## Nb3MoN4 (P-6m2), C substituting for N (next to 6 Nb), 6.25% C
r²SCAN results
lattice constant a: 2.958 Å
lattice constant c: 11.12 Å
mean distance from the doped site to its 6 nearest neighbours: 2.194 Å
change in volume per atom: 0.179 %

## RaGa2Br6 (R3), sheet, 1 layer
rVV10 results
cleavage energy: 0.21 J/m²

## ordered Mg$_{0.5}$Cd$_{0.5}$S$_{0.5}$Se$_{0.5}$ (P3m1), substitutional Ag on the Mg site (AgMg) (next to 4 Se), 1 in 8
r2SCAN+D4 results
remark: doubtful: the moment doesn't fit the electron count, so bands are partly filled on this k-mesh
net spin moment of the cell: 0.778 μB
largest spin moment on one atom: 0.143 μB

## Al3 Cu2 Hf3 Rh1 (P31m), substitutional Ga on the Al site (GaAl), 1 in 9
DFT-LDA results
density of states within about 0.4 eV of the Fermi level: 0.669 states/eV per atom

## Na1 Rb1 S2 Zn1 (C2/c)
DSH results
computed widest gap near the Fermi level: 4.522 eV
computed gap between filled and empty levels: 4.522 eV

## (101) Mg1 Zr1 surface (P4/nmm), 8.7 Å film
rev-vdW-DF2 results
remark: doubtful: it includes the strain energy of another functional's geometry
surface energy: 1.38 J/m²

## Ge3 Pd4 Pt2 (Amm2)
PET-OMat-S (machine-learned potential) results
volume: 15.7 Å³ per atom

## Sc5Si3 (P63/mcm), In substituting for Si, 1 in 12
rMS-RPBEl results
density of states within about 0.4 eV of the Fermi level: 0.640 states/eV per atom